DFT results

1. wurtzite GaN, manganese-lithium pair (Mn_Ga–Liᵢ), charge 0, spin 5/2, about Cs symmetry, nucleus: N with 1 Li at 1.94 Å, 3 Ga at 1.94 to 1.95 Å and 1 Mn at 2.15 Å, 2.15 Å from the atom with the most spin: r2SCAN on HSE06 geometries (remark: in a test radical the isotropic part was over 25% off the all-electron value) isotropic ¹⁴N hyperfine coupling a 3.77 MHz, axial ¹⁴N hyperfine coupling b (A∥ = a + 2b) 0.43 MHz
2. 2H-AlN, carbon-titanium pair (C_N–Ti_Al), charge +1, spin 1/2, about C3v symmetry, nucleus: N with 4 Al at 1.89 to 1.90 Å, 3.0 Å from the atom with the most spin, mean of 3 alike: DD-PBE0 on HSE06 geometries isotropic ¹⁴N hyperfine coupling a 4.07 MHz, axial ¹⁴N hyperfine coupling b (A∥ = a + 2b) 2.88 MHz, quadrupole coupling eQVzz/h of ¹⁴N 0.33 MHz, net spin on the atom (in its Voronoi cell) 0.051 electrons
3. h-BN (P63/mmc), N on B's site next to O on N's site, at the measured lattice, charge 0, spin 1/2, about Cs symmetry, nucleus: N with 1 N at 1.39 Å and 2 B at 1.44 to 1.48 Å, 1.39 Å from the atom with the most spin, mean of 2 alike: HSE06 isotropic ¹⁴N hyperfine coupling a -2.53 MHz, axial ¹⁴N hyperfine coupling b (A∥ = a + 2b) 3.40 MHz, quadrupole coupling eQVzz/h of ¹⁴N 3.64 MHz, field-gradient asymmetry η 0.39, net spin on the atom (in its Voronoi cell) 0.058 electrons, net s spin on the atom (in its PAW sphere) -0.001 electrons
4. beta-N₄Si₃, rhenium substitutional on silicon (Re_Si), charge +1, spin 1, about Cs symmetry, nucleus: N with 2 Si at 1.73 to 1.74 Å and 1 Re at 1.90 Å, 1.9 Å from the atom with the most spin, mean of 2 alike: PBEsol on HSE06 geometries isotropic ¹⁴N hyperfine coupling a -1.01 MHz, axial ¹⁴N hyperfine coupling b (A∥ = a + 2b) 2.85 MHz, quadrupole coupling eQVzz/h of ¹⁴N -1.46 MHz, net spin on the atom (in its Voronoi cell) 0.160 electrons
5. Si2N2O (Cmc21), Al on Si's site next to B on Si's site, charge +1, spin 3/2, about C1 symmetry, nucleus: N with 1 B at 1.66 Å and 2 Si at 1.81 to 1.82 Å, 2.58 Å from the atom with the most spin: DD-PBE0 on HSE06 geometries isotropic ¹⁴N hyperfine coupling a 11.8 MHz, axial ¹⁴N hyperfine coupling b (A∥ = a + 2b) 12.8 MHz, quadrupole coupling eQVzz/h of ¹⁴N 3.97 MHz, net spin on the atom (in its Voronoi cell) 0.827 electrons